{"formula": "orthorhombic SbB5P6", "sg": "Amm2", "xc": "vdW-DF-cx", "remark": "doubtful: it includes the strain energy of another functional's geometry", "E_form [eV atom⁻¹]": 0.48}
{"formula": "rhombohedral Cu2SeP", "sg": "R-3m", "xc": "MACE-MPA-0 (machine-learned potential)", "Hill shear modulus [GPa]": 16.54, "Hill-averaged Young's modulus [GPa]": 46.72, "second-order elastic constant C11 [GPa]": 117.2, "second-order elastic constant C12 [GPa]": 77.20, "second-order elastic constant C13 [GPa]": 78.18, "second-order elastic constant C33 [GPa]": 103.0}
{"formula": "NaLaScNbO6", "sg": "C2/m", "case": "+3% uniaxial strain along [100]", "xc": "DFT-r2SCAN", "lattice constant a [Å]": 8.170, "b [Å]": 7.976, "unit-cell edge length c [Å]": 7.973, "ρ [g/cm³]": 5.060, "average distance from each atom to its closest neighbor [Å]": 2.095, "shortest Sc nearest-neighbour distance [Å]": 2.067}
{"formula": "BaSnS2", "sg": "P21/c", "case": "+2% uniaxial strain along [010]", "xc": "rev-vdW-DF2", "calculated bandgap energy [eV]": 1.61, "lab value": "unstrained BaSnS2 (monoclinic, P21/c): band gap 2.4 eV"}
{"formula": "AuGaBr4", "case": "sheet, with the lattice vectors of AgGaBr4", "xc": "DFT-PBEsol", "conduction band minimum below the vacuum level [eV]": 4.74}
{"formula": "Cu6TaVSe8", "sg": "P-4m2", "xc": "DFT-PBEsol", "m_h* (harmonic average over directions) [mₑ]": 0.568}
{"formula": "tetragonal Al2AsP", "sg": "P-4m2", "case": "uniaxial strain ∥ [110]: -1.5%", "xc": "PBE+D3(BJ)", "remark": "doubtful: it includes the strain energy of another functional's geometry", "E_strain [meV/atom]": -0.478}
{"formula": "In3P2As", "sg": "C222", "xc": "GFN1-xTB (tight binding)", "Debye temperature from elastic constants [K]": 230.4}
{"formula": "hexagonal HfMo2N3", "sg": "P-6m2", "xc": "SevenNet-l3i5 (machine-learned potential)", "wavenumber of the lowest-lying optical phonon at the Brillouin zone centre (negative if imaginary) [cm^-1]": 47.13}
{"formula": "NiO", "case": "sheet, with the lattice vectors of SnO", "xc": "DFT-PBEsol", "average distance from each atom to its closest neighbor [Å]": 1.905, "distance between the outermost atomic planes [Å]": 0.469, "average distance from the Ni site to its 4 nearest neighbors [Å]": 1.905}
{"formula": "monoclinic InSe", "sg": "C2/m", "case": "at 1.5 GPa", "xc": "PBEsol+D3", "remark": "doubtful", "wavenumber of the lowest-lying optical phonon at the Brillouin zone centre (negative if imaginary) [cm^-1]": 22.64}
{"formula": "CsCl-type LaIn", "sg": "Pm-3m", "xc": "DFT (LDA)", "density of states within about 0.2 eV of the Fermi energy [states/eV per atom]": 0.634, "average band velocity magnitude at E_F [10⁵ m/s]": 3.141, "Hill shear modulus [GPa]": 21.63, "Hill-averaged Young's modulus [GPa]": 57.85, "second-order elastic constant C11 [GPa]": 69.59, "second-order elastic constant C12 [GPa]": 53.92}
{"formula": "hexagonal CO2", "sg": "P6222", "xc": "DFT-PBE", "calculated min. direct gap [eV]": 6.387}
{"formula": "ZrO2", "sg": "P42/nmc", "case": "at 7.5 GPa", "xc": "optB88-vdW", "wavenumber of the lowest-lying optical phonon at the Brillouin zone centre (negative if imaginary) [cm^-1]": 146.6}
{"formula": "rhombohedral Co2Cu3", "sg": "R-3m", "case": "-0.5% (0001) biaxial strain", "xc": "DFT-PBE", "out-of-plane strain normal to (0001) [%]": 0.305}
{"formula": "BaPbSn2O6", "sg": "I-42m", "case": "-1.5% biaxial strain in the (001) plane", "xc": "DFT-PBE", "volume [Å3/atom]": 14.1}